DFT results

* K2SnSe3 [P-1, no. 2]: r2SCAN+rVV10 shifted to the HSE06 gap refractive index at 589 nm (at 31° from a) 2.26, refractive index at 589 nm (at 44° from c) 2.38, refractive index at 589 nm (at 34° from b) 2.40